First-principles data

MoW$_5$V$_6$ [C2/m, no. 12], Nb$_{\mathrm{W}}$ center (site 2 of 3), on 1 of 10 sublattice sites by HSE06 hybrid DFT → density of states within about 0.4 eV of the Fermi level 0.800 states/eV per atom
ZnCo$_3$(10$\bar{1}$0) slab [R$\bar{3}$m, no. 166], t$_{film}$ = 5.1 Å by HSE06 hybrid DFT → density of states within about 0.2 eV of the Fermi level 0.238 states/eV per atom, spin polarisation near the Fermi level 21.57 %, largest spin moment on one atom 2.154 μB
2H-NbS$_2$ [P6$_3$/mmc, no. 194], La$_{\mathrm{Nb}}$ center, on 1 of 8 sublattice sites by AM05+U+SOC → density of states within about 0.4 eV of the Fermi level 0.649 states/eV per atom
BaCo2Ga5 [Immm], (100) surface, 6.1 Å film by r2SCAN+rVV10 → work function 3.6 eV